DFT results

- O16Rb4Si3Ti4 [No. 160]: r²SCAN mass per unit volume 3.14 g/cm3, E_hull (compound itself excluded from the hull) 20 meV atom⁻¹, atomization energy per atom 5.98 eV atom⁻¹
- RbFeCl3 [C2/c]: r2SCAN+U+rVV10 mass per unit volume 3.26 g/cm3, E_hull (compound itself excluded from the hull) -18 meV atom⁻¹
- Pd3Bi [P63/mmc]: r²SCAN mass per unit volume 12.69 g/cm3, E_hull (compound itself excluded from the hull) 28 meV atom⁻¹, atomization energy per atom 3.86 eV atom⁻¹, electronic density of states at the Fermi level N(E_F) 0.67 per eV per atom
- AuFe2Mn [No. 225]: r²SCAN mass per unit volume 10.58 g/cm3, atomization energy per atom 3.77 eV atom⁻¹, electronic density of states at the Fermi level N(E_F) 0.683 per eV per atom
- Li3P [No. 166]: LAK mass per unit volume 1.56 g/cm3, E_hull (compound itself excluded from the hull) 104 meV atom⁻¹ [experimental value: Li3P (Na3As type, P63/mmc): density 1.43 g/cm³ (298 K)]
- O7V2Y2 [No. 227]: r²SCAN mass per unit volume 5.21 g/cm3, E_hull (compound itself excluded from the hull) 51 meV atom⁻¹, atomization energy per atom 6.65 eV atom⁻¹
- BSe2Ta2 [No. 164]: HSE06+D3 mass per unit volume 10.53 g/cm3
- Cu2O5RbV [No. 99]: r²SCAN mass per unit volume 4.18 g/cm3, E_hull (compound itself excluded from the hull) 125 meV atom⁻¹, atomization energy per atom 4.67 eV atom⁻¹
- Ba2MgO6Pu [No. 225]: r²SCAN mass per unit volume 7.31 g/cm3, E_hull (compound itself excluded from the hull) -13 meV atom⁻¹, atomization energy per atom 5.65 eV atom⁻¹
- Au2Gd [No. 70]: r²SCAN mass per unit volume 13.91 g/cm3, atomization energy per atom 4.37 eV atom⁻¹, electronic density of states at the Fermi level N(E_F) 0.537 per eV per atom
- RbAuSe [Pmma]: r2SCAN+rVV10 mass per unit volume 6.43 g/cm3, E_hull (compound itself excluded from the hull) 5 meV atom⁻¹, atomization energy per atom 3.26 eV atom⁻¹
- F6Mn2Pd [No. 136]: r2SCAN+U mass per unit volume 4.54 g/cm3, E_hull (compound itself excluded from the hull) 21 meV atom⁻¹
- AgIIn2S3 [No. 8]: r²SCAN mass per unit volume 4.68 g/cm3, E_hull (compound itself excluded from the hull) 33 meV atom⁻¹, atomization energy per atom 3.15 eV atom⁻¹
- Ba2Bi3 [Pmmm]: GGA-PBE mass per unit volume 7.33 g/cm3, atomization energy per atom 2.99 eV atom⁻¹, electronic density of states at the Fermi level N(E_F) 0.55 per eV per atom
- F3TlV [No. 186]: r2SCAN+U mass per unit volume 6.06 g/cm3, E_hull (compound itself excluded from the hull) 86 meV atom⁻¹
- RhTaO4 [I41md]: GGA-PBE mass per unit volume 8.39 g/cm3, E_hull (compound itself excluded from the hull) 22 meV atom⁻¹, atomization energy per atom 6.33 eV atom⁻¹
- Cs2O6Se2Zn [No. 166]: r2SCAN+rVV10 mass per unit volume 5.17 g/cm3, E_hull (compound itself excluded from the hull) -1 meV atom⁻¹, atomization energy per atom 3.81 eV atom⁻¹
- IrLi3O4 [No. 13]: GGA-PBE mass per unit volume 6.15 g/cm3, E_hull (compound itself excluded from the hull) -80 meV atom⁻¹, atomization energy per atom 4.56 eV atom⁻¹, electronic density of states at the Fermi level N(E_F) 0.36 per eV per atom
- AcKO4Pd2 [No. 123]: r²SCAN mass per unit volume 7.42 g/cm3, E_hull (compound itself excluded from the hull) 55 meV atom⁻¹, atomization energy per atom 4.72 eV atom⁻¹
- Sr2PbCdCl8 [R-3m]: vdW-DF3-opt2 mass per unit volume 3.76 g/cm3
- 4H-GaSe: r2SCAN+D3 mass per unit volume 5.03 g/cm3, E_hull (compound itself excluded from the hull) -92 meV atom⁻¹ [experimental value: GaSe (hexagonal (lamellar)): density 5.01 g/cm³]
- TlSr2GdTe4 [I4/mmm]: r²SCAN mass per unit volume 6.00 g/cm3, E_hull (compound itself excluded from the hull) 55 meV atom⁻¹, atomization energy per atom 3.93 eV atom⁻¹
- GaTi2 [No. 194]: r²SCAN mass per unit volume 5.68 g/cm3, E_hull (compound itself excluded from the hull) -6 meV atom⁻¹, atomization energy per atom 4.53 eV atom⁻¹, electronic density of states at the Fermi level N(E_F) 0.70 per eV per atom
- O7Si2Y2 [No. 92]: r²SCAN mass per unit volume 4.29 g/cm3, E_hull (compound itself excluded from the hull) 6 meV atom⁻¹, atomization energy per atom 6.91 eV atom⁻¹ [experimental value: O7Si2Y2 (β, C2/m): density 4.02 g/cm³ (theoretical (X-ray) density)]